First-principles data

We ran r2SCAN meta-GGA on an O atom (bonded to 2 In and 1 Ga at 1.87 to 2.21 Å) in amorphous In-Ga-Zn-O (In:Ga:Zn = 3:1:1) (melt-quench model no. 6, without defects) (remark: such values missed their lab check; a learned potential made the glass) and found that its ¹⁷O quadrupole coupling C_Q (eQV_zz/h) is 3.61 MHz and its ηQ is 0.47.
We ran LAK on r2SCAN geometries on an O atom (neighbours Ga at 1.89 Å (which has 4 O), Zn at 1.97 Å (4 O), Zn at 2.06 Å (4 O), Zn at 2.08 Å (3 O); 2.61 Å from the defect) at an O vacancy holding one H (charge -1; as H on metal; the missing O was bonded to 2 Ga and 2 Zn; nearest metals Zn at 1.3 Å, Ga at 1.9 Å, Ga at 2.4 Å, Zn at 2.5 Å and Zn at 2.9 Å) in amorphous In-Ga-Zn oxide (In:Ga:Zn = 1:1:4) (remark: such values missed their lab check; a learned potential made the glass; metals trap two of the electrons, and in HSE06 such forms are almost never as stable as charge +1) and found that its ¹⁷O quadrupole coupling C_Q (eQV_zz/h) is 2.36 MHz and its ηQ is 0.56.
When an O atom (bonded to 3 Ga; to 2 Ga without the defect; 3.86 Å from the defect) at interstitial H (charge -1; as H on metal; nearest metals Ga at 1.7 Å, In at 2.1 Å, Zn at 3.5 Å, Ga at 3.6 Å and Ga at 3.8 Å) in amorphous In-Ga-Zn-O (In:Ga:Zn = 1:2:1) is calculated with r2SCAN meta-GGA (remark: such values missed their lab check; a learned potential made the glass; usually not the lowest form at this charge; includes a lasting rearrangement of the glass), the ¹⁷O quadrupole coupling C_Q (eQV_zz/h) is 5.63 MHz and the ηQ is 0.85.
We ran LAK on r2SCAN geometries on an O atom (bonded to 2 Ga and 2 Zn; to 2 Ga and 1 Zn without the defect; 2.42 Å from the defect) at interstitial H (charge -1; as H on metal; nearest metals Ga at 1.7 Å, Zn at 1.7 Å, Ga at 2.4 Å, In at 2.9 Å and In at 2.9 Å) in amorphous In-Ga-Zn oxide (In:Ga:Zn = 3:2:1) (remark: such values missed their lab check; a learned potential made the glass; usually not the lowest form at this charge; the sign means little, as η is near 1) and found that its ¹⁷O quadrupole coupling C_Q (eQV_zz/h) is 3.72 MHz.
We ran r2SCAN meta-GGA on an O atom (bonded to 2 In and 2 Zn; 3.25 Å from the defect) at an O vacancy (charge +2; the missing O was bonded to 1 In, 1 Ga and 2 Zn; nearest metals Zn at 2.2 Å, Ga at 2.3 Å, Zn at 2.4 Å, In at 2.6 Å and Zn at 3.4 Å) in amorphous In-Ga-Zn-O (In:Ga:Zn = 2:1:3) (remark: such values missed their lab check; a learned potential made the glass) and found that its ¹⁷O quadrupole coupling C_Q (eQV_zz/h) is -2.42 MHz and its ηQ is 0.79.
We ran r2SCAN meta-GGA on an O atom (bonded to 1 In, 1 Ga and 2 Zn at 1.91 to 2.11 Å) in amorphous In-Ga-Zn oxide (In:Ga:Zn = 1:4:1) (defect-free, quenched sample 7) (remark: such values missed their lab check; a learned potential made the glass) and found that its ¹⁷O quadrupole coupling C_Q (eQV_zz/h) is -1.95 MHz and its ηQ is 0.65.
We ran HSE06 on r2SCAN geometries on an O atom (neighbours In at 2.09 Å (which has 5 O), In at 2.15 Å (6 O), In at 2.18 Å (5 O), In at 2.31 Å (6 O); 2.48 Å from the defect) at an O vacancy (charge +2; the missing O was bonded to 4 In; nearest metals In at 2.1 Å, In at 2.3 Å, In at 2.5 Å, In at 2.6 Å and In at 3.3 Å) in amorphous In-Zn oxide (In:Zn = 2:1) (remark: such values missed their lab check; a learned potential made the glass) and found that its ¹⁷O quadrupole coupling C_Q (eQV_zz/h) is 2.66 MHz and its ηQ is 0.88.
We ran HSE06 on r2SCAN geometries on an O atom (bonded to 3 In and 1 Zn; 3.78 Å from the defect) at an O vacancy holding one H (charge -1; as H on metal; the missing O was bonded to 1 Ga and 3 Zn; nearest metals Zn at 1.5 Å, Ga at 1.7 Å, Zn at 2.0 Å, Zn at 2.3 Å and Ga at 3.4 Å) in amorphous In-Ga-Zn-O (In:Ga:Zn = 1:3:6) (remark: such values missed their lab check; a learned potential made the glass; metals trap two of the electrons, and in HSE06 such forms are almost never as stable as charge +1) and found that its ¹⁷O quadrupole coupling C_Q (eQV_zz/h) is 4.14 MHz.
When an O atom (bonded to 3 In; 3.99 Å from the defect) at interstitial H (charge -1; as a hydroxyl; nearest metals Zn at 2.2 Å, Zn at 2.4 Å, In at 2.5 Å, Zn at 2.7 Å and In at 2.7 Å) in amorphous In-Ga-Zn-O (In:Ga:Zn = 5:1:6) is calculated with HSE06 on r2SCAN geometries (remark: such values missed their lab check; a learned potential made the glass; it may ionize in a larger cell; metals trap two of the electrons, and in HSE06 such forms are almost never as stable as charge +1), the ¹⁷O quadrupole coupling C_Q (eQV_zz/h) is 5.72 MHz.
When an O atom (bonded to 4 In at 2.07 to 2.36 Å) in amorphous In-Ga oxide (In:Ga = 3:1) (defect-free, quenched sample 5) is calculated with r2SCAN meta-GGA (remark: such values missed their lab check; a learned potential made the glass), the ¹⁷O quadrupole coupling C_Q (eQV_zz/h) is 2.27 MHz and the ηQ is 0.82.
When an O atom (bonded to 3 Ga at 1.83 to 1.94 Å) in amorphous Ga-Zn mixed oxide with a molar Ga-to-Zn ratio of 5:1 (melt-quench model no. 4, without defects) is calculated with r2SCAN meta-GGA (remark: such values missed their lab check; a learned potential made the glass; the sign means little, as η is near 1), the ¹⁷O quadrupole coupling C_Q (eQV_zz/h) is -4.80 MHz and the ηQ is 0.97.
When an O atom (bonded to 1 In and 2 Ga; 2.35 Å from the defect) at an O vacancy holding two H (charge 0; as two H on metals; the missing O was bonded to 1 In and 2 Ga; nearest metals Ga at 2.0 Å, Ga at 2.2 Å, In at 2.3 Å, Ga at 2.8 Å and Ga at 3.5 Å) in amorphous In-Ga mixed oxide with a molar In-to-Ga ratio of 1:2 is calculated with HSE06 on r2SCAN geometries (remark: such values missed their lab check; a learned potential made the glass; the sign means little, as η is near 1), the ¹⁷O quadrupole coupling C_Q (eQV_zz/h) is 5.11 MHz.
When an O atom (bonded to 2 In and 1 Ga; 2.98 Å from the defect) at an O vacancy holding two H (charge +2; as one H on metal and a hydroxyl; the missing O was bonded to 3 In and 1 Zn; nearest metals In at 2.1 Å, In at 2.3 Å, Zn at 2.3 Å, In at 2.6 Å and Ga at 3.3 Å) in amorphous In-Ga-Zn-O (In:Ga:Zn = 4:1:1) is calculated with r2SCAN meta-GGA (remark: such values missed their lab check; a learned potential made the glass), the ¹⁷O quadrupole coupling C_Q (eQV_zz/h) is 5.95 MHz and the ηQ is 0.15.
We ran r2SCAN meta-GGA on an O atom (bonded to 4 Zn; 3.17 Å from the defect) at an O vacancy (charge 0; the missing O was bonded to 4 Zn; nearest metals Zn at 1.7 Å, Zn at 1.7 Å, Zn at 1.8 Å, Zn at 2.4 Å and Zn at 3.2 Å) in amorphous In-Zn mixed oxide with a molar In-to-Zn ratio of 1:5 (remark: such values missed their lab check; a learned potential made the glass) and found that its ¹⁷O quadrupole coupling C_Q (eQV_zz/h) is 2.66 MHz and its ηQ is 0.70.
When an O atom (bonded to 1 In and 2 Zn at 1.87 to 2.01 Å) in amorphous In-Ga-Zn-O (In:Ga:Zn = 2:1:2) (melt-quench model no. 7, without defects) is calculated with r2SCAN meta-GGA (remark: such values missed their lab check; a learned potential made the glass), the ¹⁷O quadrupole coupling C_Q (eQV_zz/h) is 5.00 MHz and the ηQ is 0.32.
We ran r2SCAN meta-GGA on an O atom (bonded to 2 Ga and 1 Zn; 2.44 Å from the defect) at an O vacancy (charge 0; the missing O was bonded to 3 Ga; nearest metals Ga at 1.6 Å, Ga at 2.5 Å, Zn at 2.6 Å, Ga at 2.6 Å and Ga at 3.3 Å) in amorphous In-Ga-Zn-O (In:Ga:Zn = 1:3:2) (remark: such values missed their lab check; a learned potential made the glass) and found that its ¹⁷O quadrupole coupling C_Q (eQV_zz/h) is 4.92 MHz and its ηQ is 0.87.
We ran HSE06 on r2SCAN geometries on an O atom (bonded to 2 In and 1 Ga; 2.93 Å from the defect) at an O vacancy with one H 3.0 Å away (charge -1; as H on metal; the missing O was bonded to 2 Ga and 1 Zn; the metals nearest to the vacant site are Zn at 1.8 Å, In at 2.0 Å, In at 2.5 Å, Ga at 3.3 Å and Ga at 3.5 Å) in amorphous In-Ga-Zn-O (In:Ga:Zn = 2:3:1) (remark: such values missed their lab check; a learned potential made the glass; metals trap two of the electrons, and in HSE06 such forms are almost never as stable as charge +1; includes a lasting rearrangement of the glass) and found that its ¹⁷O quadrupole coupling C_Q (eQV_zz/h) is 4.72 MHz.
We ran LAK on r2SCAN geometries on an O atom (bonded to 1 Ga and 2 Zn; 2.90 Å from the defect) at an O vacancy holding two H (charge +2; as one H on metal and a hydroxyl; the missing O was bonded to 1 Ga and 2 Zn; nearest metals Ga at 1.9 Å, Zn at 2.0 Å, Zn at 2.5 Å, Ga at 3.3 Å and Zn at 3.4 Å) in amorphous In-Ga-Zn oxide (In:Ga:Zn = 1:1:2) (remark: such values missed their lab check; a learned potential made the glass) and found that its ¹⁷O quadrupole coupling C_Q (eQV_zz/h) is 3.80 MHz.
When an O atom (bonded to 4 In; 2.89 Å from the defect) at interstitial H (charge -1; as H on metal; nearest metals In at 1.7 Å, In at 2.5 Å, In at 3.1 Å, In at 3.3 Å and In at 3.4 Å) in amorphous In-Zn mixed oxide with a molar In-to-Zn ratio of 5:1 is calculated with HSE06 on r2SCAN geometries (remark: such values missed their lab check; a learned potential made the glass; usually not the lowest form at this charge; includes a lasting rearrangement of the glass), the ¹⁷O quadrupole coupling C_Q (eQV_zz/h) is 3.79 MHz.
We ran HSE06 on r2SCAN geometries on an O atom (bonded to 3 Ga; 2.60 Å from the defect) at an O vacancy with one H 3.0 Å away (charge -1; as H on metal; the missing O was bonded to 2 Ga and 2 Zn; the metals nearest to the vacant site are Ga at 1.1 Å, Ga at 1.7 Å, Zn at 2.5 Å, Ga at 3.2 Å and Zn at 3.4 Å) in amorphous Ga-Zn oxide (Ga:Zn = 2:1) (remark: such values missed their lab check; a learned potential made the glass; metals trap two of the electrons; includes a lasting rearrangement of the glass) and found that its ¹⁷O quadrupole coupling C_Q (eQV_zz/h) is 5.63 MHz.
We ran r2SCAN meta-GGA on an O atom (bonded to 4 In; 3.15 Å from the defect) at an O vacancy (charge 0; the missing O was bonded to 2 In and 1 Ga; nearest metals Ga at 1.6 Å, In at 2.0 Å, In at 2.3 Å, In at 3.6 Å and In at 3.7 Å) in amorphous In-Ga mixed oxide with a molar In-to-Ga ratio of 1:1 (remark: such values missed their lab check; a learned potential made the glass) and found that its ¹⁷O quadrupole coupling C_Q (eQV_zz/h) is -1.65 MHz and its ηQ is 0.62.
When an O atom (bonded to 1 Ga and 2 Zn; to 2 Ga and 2 Zn without the defect; 2.01 Å from the defect) at an O vacancy (charge +2; the missing O was bonded to 3 Zn; nearest metals Zn at 2.1 Å, Zn at 2.7 Å, Zn at 2.7 Å, Ga at 3.2 Å and Zn at 3.3 Å) in amorphous Ga-Zn oxide (Ga:Zn = 1:2) is calculated with r2SCAN meta-GGA (remark: such values missed their lab check; a learned potential made the glass; includes a lasting rearrangement of the glass), the ¹⁷O quadrupole coupling C_Q (eQV_zz/h) is 5.51 MHz and the ηQ is 0.33.
When an O atom (bonded to 1 Ga and 3 Zn; 3.39 Å from the defect) at an O vacancy holding two H (charge +2; as one H on metal and a hydroxyl; the missing O was bonded to 4 Zn; nearest metals Zn at 1.9 Å, Zn at 1.9 Å, Zn at 2.3 Å, Zn at 2.9 Å and Zn at 3.1 Å) in amorphous Ga-Zn mixed oxide with a molar Ga-to-Zn ratio of 1:5 is calculated with HSE06 on r2SCAN geometries (remark: such values missed their lab check; a learned potential made the glass), the ¹⁷O quadrupole coupling C_Q (eQV_zz/h) is -2.59 MHz.
We ran r2SCAN meta-GGA on an O atom (bonded to 4 Zn; 3.29 Å from the defect) at an O vacancy holding one H (charge +1; as H on metal; the missing O was bonded to 2 In and 2 Zn; nearest metals Zn at 1.9 Å, Zn at 2.2 Å, In at 2.4 Å, In at 2.4 Å and Zn at 3.1 Å) in amorphous In-Zn mixed oxide with a molar In-to-Zn ratio of 1:3 (remark: such values missed their lab check; a learned potential made the glass) and found that its ¹⁷O quadrupole coupling C_Q (eQV_zz/h) is -2.53 MHz and its ηQ is 0.56.